First-principles data

1. CuAl2 (#140), Ag impurity, rich conditions defined by equilibrium with the elemental solids or by vacancy formation energies falling to zero, other intermetallic or compound phases disregarded: PBEsol on r²SCAN geometries (remark: the same calculation in r2SCAN missed its lab check) equilibrium activation energy of diffusion by Al vacancies, from its most stable site (Cu-rich) 1.72 eV, equilibrium activation energy of diffusion by Al vacancies, from its most stable site (Al-rich) 2.32 eV
2. TiAl3 (#139), Ag impurity, rich conditions defined by equilibrium with the elemental solids or by vacancy formation energies falling to zero, other intermetallic or compound phases disregarded: PBEsol on r²SCAN geometries (remark: the same calculation in r2SCAN missed its lab check; this route is in doubt) equilibrium activation energy of diffusion by Al vacancies, from its most stable site (Ti-rich) 2.87 eV, equilibrium activation energy of diffusion by Al vacancies, from its most stable site (Al-rich) 3.96 eV
3. Al3Sc (#221), Nb impurity, rich conditions defined by equilibrium with the elemental solids or by vacancy formation energies falling to zero, other intermetallic or compound phases disregarded: PBEsol on r²SCAN geometries (remark: the same calculation in r2SCAN missed its lab check; this route is in doubt) equilibrium activation energy of diffusion by Al vacancies, from its most stable site (Al-rich) 4.96 eV, equilibrium activation energy of diffusion by Al vacancies, from its most stable site (Sc-rich) 2.12 eV